We ran rev-vdW-DF2 on the PtO(CH₂CHCH₂)/Pt(111) adsorption system and found that its shortest bond from adsorbate Pt to surface Pt is 2.58 Å, its shortest bond from adsorbate C to surface Pt is 2.10 Å, its shortest bond from adsorbate O to surface Pt is 2.06 Å, its longest Pt-C bond length within the adsorbate is 2.15 Å, its longest C-C bond length within the adsorbate is 1.49 Å and its Pt-O bond length within the adsorbate is 2.17 Å.